Compound & Space group & Functional & Vibrational free energy (50 K) [meV/atom] & Vibrational free energy (100 K) [meV/atom] & Vibrational free energy (200 K) [meV/atom] & Vibrational free energy (298 K) [meV/atom] & Vibrational free energy (600 K) [meV/atom] & Vibrational free energy (1000 K) [meV/atom] \\
\hline
TlNaO2 & R-3m & r2SCAN meta-GGA & 45 & 43 & 29 & 6 & -104 & -309 \\
MoScSr2O6 & P2_1/c & r2SCAN+U & 58 & 57 & 46 & 27 & -69 & -252 \\
Mg4ZrN4 & P-1 & r2SCAN meta-GGA & 70 & 69 & 62 & 49 & -28 & -186 \\
hexagonal gallium monotelluride & - & r2SCAN+rVV10 & 24 & 17 & -8 & -45 & -202 & -470 \\
CaSr2O3 & P-3m1 & r2SCAN meta-GGA & 45 & 43 & 31 & 10 & -96 & -295 \\
AgKRbF6 & Cm & r2SCAN meta-GGA & 39 & 35 & 17 & -12 & -140 & -368 \\
LiBa2ReN4 & P21/m & r2SCAN meta-GGA & 63 & 60 & 47 & 25 & -77 & -268 \\
natrolite (Na2Al2Si3O10·2H2O) & - & r2SCAN meta-GGA & 127 & 126 & 119 & 106 & 37 & -102 \\
Cr2Sr3O6 & I4/mmm & r2SCAN+U & 56 & 54 & 43 & 24 & -72 & -257 \\
Sn3Zn2O8 & C2/m & r2SCAN meta-GGA & 67 & 65 & 56 & 40 & -45 & -214 \\
Ba2CaCu2ZnO6 & P4/mmm & r2SCAN meta-GGA & 49 & 46 & 33 & 10 & -100 & -302 \\
In2Sr & P6_3/mmc & r2SCAN meta-GGA & 18 & 11 & -18 & -59 & -229 & -514 \\